Calculations on a-In-La-O (In:La = 5:1) containing an H_i defect (defect charge -1, H lying 2.55 Å from the closest O and bound to In at 1.83 and 2.12 Å and to La at 2.76 Å) with r2SCAN (remark: a learned potential made the glass; this method's wavenumbers just missed their lab check) yield a largest harmonic wavenumber of the hydrogen vibrations of 1463 cm⁻¹ and a q_Bader(H) of -0.48 e.
Calculations on a Zn atom (bonded to 5 O; 2.78 Å from the defect) at interstitial H (charge +1; as a hydroxyl; nearest metals In at 2.5 Å, Ga at 2.5 Å, In at 2.6 Å, In at 2.7 Å and Zn at 2.8 Å) in amorphous oxide with a metal composition of In:Ga:Zn = 3:1:2 with HSE06 on r²SCAN geometries (remark: such values missed their lab check; a learned potential made the glass) yield a ⁶⁷Zn quadrupole coupling constant (C_Q) of 25.9 MHz.
Calculations on the elementary step CH3CH2I* → CH2CH2I* + H* on PF3-covered Rh(111) with 3.0 preadsorbed PF3 per nm² (supercell area of 1.01 nm²) with RPBE//rev-vdW-DF2 (remark: not checked against measurements; an adsorbed state may be short-lived) yield a surface reaction energy ΔE, each adsorbate in its own cell of 0.96 eV.
With optB88-vdW//rev-vdW-DF2, we obtain for H adsorbed as a single atom on Al3Sc(111) with Al/Sc termination and 8.6 CH3 units per nm² preadsorbed (supercell area of 1.16 nm²) (remark: the same calculation in rev-vdW-DF2 missed its lab check on clean surfaces) a formation energy with H2(g) as the reference state of -0.37 eV and a coverage-induced change in adsorption energy from the clean surface (positive if weaker) of 0.07 eV.
Calculations on interstitial H in loosely packed, low-density amorphous InGaZnO4 (4.75 g/cm³) (realization no. 4 of the 168-atom cell, electron chemical potential at the CBM, atomic reference ½H2) with DD-PBE0 (remark: a learned potential made the glass; the activation energy is too high, to judge by measurements) yield an E_form,min + E_mig (long-range), charge +1 of 0.87 eV.
Calculations on Mg on the Hf site in monoclinic HfO2 (q = +1, S = 1/2, no electron-phonon scattering, defect density 1e20 cm⁻³, orientational average) with PBEsol (partly with r²SCAN force constants) + T-matrix and Boltzmann transport (remark: the same calculation in r2SCAN missed its lab check on dopants that give free carriers; the defect's scattering is probably a little low; leaves out scattering by the defect's spin or reorientation; the host's anharmonic force constants fit less well than usual; rough, as a distortion around the defect is nearly unstable) yield a phonon thermal conductivity kph at room temperature for a Casimir length of 20 nm of 4.11 W/mK, a phonon thermal conductivity kph at room temperature for a Casimir length of 100 nm of 5.52 W/mK and a phonon thermal conductivity kph at room temperature for a Casimir length of 1000 nm of 7.08 W/mK.
Calculations on a free-standing (101) film of 6 cation layers cut from tetragonal (P42/nmc) Hf0.5Zr0.5O2 (indexed on a 3.6 × 3.6 × 5.2 Å cell, Hf and Zr in alternate planes, bare, doped with 1 Ba for Hf and 1 O vacancy per 45 Å² cell, dopants in the second cation layer) with LDA on r²SCAN+rVV10 geometries (remark: the same calculation in r2SCAN+rVV10 missed its lab check; the doped film is only metastable; includes the doped film's leaving its phase with the dopants in the middle) yield a Ba segregation energy with respect to the film middle (negative = segregation favored) of -0.475 eV per Ba.
Calculations on a Zn atom (bonded to 4 O at 1.93 to 1.99 Å) in amorphous oxide with a metal composition of In:Ga:Zn = 2:3:1 (quenched, defect-free, sample ID 4) with LAK on r²SCAN geometries (remark: such values missed their lab check; a learned potential made the glass) yield a ⁶⁷Zn quadrupole coupling constant (C_Q) of -13.8 MHz.
With r²SCAN+rVV10, we obtain for initially clean anatase TiO2(001) after adsorption of 7.0 HCl/nm² (1.28 nm² supercell) (remark: a rebuilt layer, which a real surface needn't reach; the starting surface has a lower form) a broken backbonds per supercell of 3.
Calculations on Au on the Si site in iridium silicide (IrSi) (Pnma, no. 62) with optB86b-vdW on r²SCAN geometries (remark: not checked against measurements) yield a solution energy of Au relative to bulk Au and bulk Si of 3.20 eV.
Calculations on the N-Ti pair (N_O–Ti_Zr) in monoclinic ZrO2 (charge 0, spin 1/2, on the O site with 3 Zr at a mean 2.09 Å, about C1 symmetry, nucleus: Ti with 6 O at 1.86 to 2.35 Å and 1 N at 1.96 Å, part of the defect, 1.96 Å from the atom with the most spin) with PBEsol on HSE06 geometries (remark: transition-metal guests' couplings missed their lab check; this charge is never the stable one; much of the isotropic part may be the PAW potential's error; the orbital term is left out, and may be large) yield a ⁴⁷Ti isotropic hyperfine coupling constant of 3.36 MHz.
With r2SCAN, we obtain for interstitial Fe in ferroelectric LiTaO3 (R3c) (remark: a lower state may be missing; the guest may have taken a host atom's site) a μ_Fe in the PAW sphere at defect charge state q = +2 of 3.65 Bohr magnetons and a μ_Fe in the PAW sphere at defect charge state q = +1 of 3.23 Bohr magnetons.
With HSE06, we obtain for the In-vacancy pair (In_Ga–V_Ga) in β-Ga2O3 (charge -1, spin 1, on the Ga site with 4 O at a mean 1.84 Å and the Ga site with 6 O at a mean 2.00 Å, about Cs symmetry, nucleus: Ga with 6 O at 1.97 to 2.00 Å, part of the defect, 3.78 Å from the atom with the most spin) an e²qQ/h for ⁶⁹Ga of 11.0 MHz, an electric field gradient asymmetry parameter of 0.52 and a local spin population from Voronoi analysis of -0.001 electrons.
With PBE0-D3(BJ)//ωB97X-D3(BJ), we obtain for the gas-phase dissociation ScCl2(OSiMe3) → ScCl(OSiMe3) + Cl (remark: not checked against measurements) a bond cleavage energy at 0 K of 5.21 eV.
Calculations on the reaction Cl(g) → Cl(surface) on monolayer Cl-terminated Ge(111) (one Cl per top Ge atom) after uptake of a further 6.4 Cl atoms per nm² (1.25 nm² supercell) with HSE06//r²SCAN+rVV10 (remark: r2SCAN+rVV10 missed its lab check on metals; a rebuilt layer, which a real surface needn't reach) yield an avg. reaction energy, zero to current coverage of -2.25 eV.
Calculations on a Si DB with three Si nearest neighbours near the interface of Si(001)/SiO2/HfO2 (0.6 Å into the Si from interface 4, the lower (001) face of Si against SiO2, total charge 0, reaction: Si• + HF → Si-F + H) with r²SCAN+rVV10 (remark: one path at one site in one model; not checked against measurements) yield a reaction energy for infinitely separated reactants and products of 0.42 eV.
Calculations on an O atom (neighbours Ga at 1.80 Å (which has 4 O), Ga at 1.87 Å (5 O), Ga at 2.12 Å (6 O)) in amorphous gallium zinc oxide with an atomic Ga:Zn ratio of 5:1 (quenched structure 7, no defects, broadening of 1 eV, energy axis shifted so the ZnO peak matches experiment) with r²SCAN with half a core hole (remark: such values missed their lab check; a learned potential made the glass) yield an E_onset (O K-edge, σ = 0.25 Mb) of 532.78 eV, a normalized first moment of the O K-edge XAS spectrum over 528–548 eV of 539.26 eV, a location of the 1st of 3 maxima in the O K-edge absorption cross-section of 535.4 eV, an energy of the 2nd of 3 maxima in the oxygen K-edge X-ray absorption spectrum of 540.7 eV and an O K-edge absorption peak energy (3rd of 3 peaks) of 544.6 eV.
With r²SCAN with half a core hole, we obtain for an O atom (neighbours Zn at 2.11 Å (which has 5 O), Zn at 2.16 Å (4 O), In at 2.17 Å (5 O), In at 2.18 Å (3 O); 2.62 Å from the defect) at an O vacancy (charge 0; the missing O was bonded to 2 In and 1 Zn; nearest metals In at 1.2 Å, In at 2.1 Å, Zn at 2.2 Å, Zn at 3.1 Å and In at 3.4 Å) in amorphous In-Zn oxide (In:Zn = 5:1) (1 eV broadening, energy scale calibrated to ZnO's measured peak) (remark: such values missed their lab check; a learned potential made the glass) a location of the 5th of 5 maxima in the O K-edge absorption cross-section of 544.7 eV.
With HSE06, we obtain for the Mg-H pair (Mg_Si–H_i) in 4H-SiC (ground-state structure at each charge state q) (remark: not checked against measurements) a (0/-) charge transition level above the VBM of 0.72 eV, a rate of change with pressure of ET − EV for the (0/-1) level of 1 meV/GPa and a pressure dependence of the (0/-1) level depth below EC, d(EC − ET)/dP of 1 meV/GPa.
Calculations on a Ga atom (neighbours O at 1.87, 1.88, 1.92, 1.97 and 2.06 Å; nearest metal Ga at 2.87 Å; 2.35 Å from the defect) at interstitial H (charge +1; as a hydroxyl; nearest metals Ga at 2.3 Å, Ga at 2.4 Å, In at 2.8 Å, Ga at 3.0 Å and Ga at 3.0 Å) in amorphous indium gallium oxide with an atomic In:Ga ratio of 1:2 with HSE06 on r²SCAN geometries (remark: such values missed their lab check; a learned potential made the glass) yield a ⁷¹Ga QCC (C_Q) of -18.3 MHz and a quadrupolar asymmetry parameter ηQ of 0.17.
Calculations on an ordered alloy with Sc substituting for 1 of 8 Ti atoms in titanium nitride (TiN) (Fm-3m, no. 225) (neutral Ti7ScN8 cell of symmetry Fm-3m) with RPBE yield an average cell edge a reduced to the host unit cell of 4.302 Å.
With TASK, we obtain for a Ga vacancy near the Al2SiO5/GaN(0001) interface (6.1 Å into GaN from interface 1, Ga-polarity (0001) face of GaN touching Al2SiO5, 4 bonds to N) (remark: one site in one model; a metastable level in HSE06; the defect moves or rebonds away from this site; not converged with the cell's size; the same calculation in HSE06 missed its lab check) a defect transition level (+3/0) above EV of GaN of 0.39 eV.
With ωB97M-V//ωB97X-D3(BJ), we obtain for gaseous YCl2(NEt2) (name: dichloro(diethylamido)yttrium) a N 2p weight in the hole orbital created by vertical ionization of 70 %, a H 1s weight in the hole orbital created by vertical ionization of 17 %, an Y 4d weight in the hole orbital created by vertical ionization of 4 % and a hole-orbital RMS radius (vertical ionisation) of 1.6 Å.
Calculations on the band of the Hf-O stretch of OH bonded to Hf (mixed with the bend of OH bonded to Hf; the 2nd highest in wavenumber of 3 such; one mode per cell) at the reacting site before the step Hf-O-H* + ZnEt2 → Hf-O-ZnEt* + C2H6 (earlier: HfCl4 binds at O-H and loses Cl as HCl, then H2O replaces the grafted group's Cl with OH, releasing HCl (three times)) on hydroxylated α-cristobalite SiO2(101) (single silanols, 4.9 OH/nm²) (1.6 nm² surface cell) with PBEsol (remark: not checked against measurements; less sure, as it couples to atoms that were held; rough, from few k-points) yield an IIR per cell (in-plane, x + y) of 58 km/mol.
Calculations on a Ga atom (bonded to 5 O; 2.74 Å from the defect) at two interstitial H from a split H2 (charge 0; as one H on metal and a hydroxyl; the metals nearest to either H are In at 1.9 Å, Zn at 2.4 Å, Zn at 2.4 Å, Zn at 2.5 Å and Zn at 2.5 Å) in amorphous oxide with a metal composition of In:Ga:Zn = 2:1:2 with r2SCAN (remark: not checked against measurements; a learned potential made the glass; with the core hole its sign may differ) yield a Ga 1s binding energy shift without final-state effects, relative to the Ga average in the defect-free film of -0.04 eV and an initial-state chemical shift of the Ga 1s XPS binding energy from the same atom's defect-free value of -0.02 eV.
With detailed balance with unit sticking on r²SCAN+rVV10//rev-vdW-DF2, we obtain for CH3CH2NCH2 on Al-terminated Ni2Al3(10-11) (remark: the same calculation in rev-vdW-DF2 missed its lab check on binding energies) a base-10 logarithm of the desorption rate constant in s⁻¹ at 200 °C of -10.2, a base-10 logarithm of the desorption rate constant in s⁻¹ at 300 °C of -5.3 and a base-10 logarithm of the desorption rate constant in s⁻¹ at 400 °C of -1.9.
With LAK on r²SCAN geometries, we obtain for an O atom (bonded to 3 In; 2.74 Å from the defect) at an O vacancy holding one H (charge -1; as H on metal; the missing O was bonded to 4 In; nearest metals In at 2.0 Å, In at 2.0 Å, In at 2.5 Å, In at 2.5 Å and Zn at 3.4 Å) in amorphous In-Ga-Zn oxide (In:Ga:Zn = 10:1:1) (remark: such values missed their lab check; a learned potential made the glass; it may ionize in a larger cell; metals trap two of the electrons, and in HSE06 such forms are almost never as stable as charge +1) a ¹⁷O C_Q of 4.66 MHz.
With HSE06, we obtain for an indium dangling bond with two P neighbours and one O neighbour plus an added F atom, near an Al2O3/InP(001) (In-terminated) interface (site in InP, distance to interface 2 = 0.3 Å, lower (001) face terminated by cations, next to Al2O3) (remark: one site in one model; the passivant also bonds to other atoms) a total spin moment in charge state 0 of 0.00 Bohr magnetons, a shortest interatomic distance from the F atom to a bonded neighbour, In, charge state 0 of 2.163 Å and an atomic charge of F in the intrinsic atomic orbital basis, charge state 0 of -0.56 e.
With RPBE//r²SCAN+rVV10, we obtain for the reaction O(g) → O(surface) on O adsorbed on clean Nb(110), coverage 6.5 nm⁻² (0.92 nm² supercell) (remark: r2SCAN+rVV10 missed its lab check) an avg. reaction energy, zero to current coverage of -7.30 eV.
With optB88-vdW on rev-vdW-DF2 geometries, we obtain for an ordered monolayer of the sulfonic acid C8H18O3S (R-SO3H → RSO3* + ½ H2, R = octyl) on bare Pt(111) (5 molecules per nm², 1 per cell) (remark: this kind of calculation missed its lab check; such changes were mostly too negative; noisy by about 0.05 eV; includes a rearrangement of the surface) a work function change upon coating of -2.41 eV.
Calculations on Pd_i migration in titanium aluminum nitride (Ti2AlN) (P6_3/mmc, no. 194) with RPBE on r²SCAN geometries (remark: not checked against measurements) yield an activation energy for migration within the (001) plane of 0.35 eV, an upper bound on the migration barrier for three-dimensional diffusion of 8.77 eV and a formation energy of the highest transition state for Pd migration, referenced to bulk Pd of 1.08 eV.
Calculations on the polar Pca2₁ phase of ZrO2 with 3.12 cat.% Ba and 3.12 cat.% W (zero stress, one Zr30BaWO64 SQS supercell, best unconstrained minimum-energy path found for switching 32 f.u.) with HSE06 on r²SCAN+rVV10 geometries yield a computed band-gap energy (at the transition state) of 4.40 eV.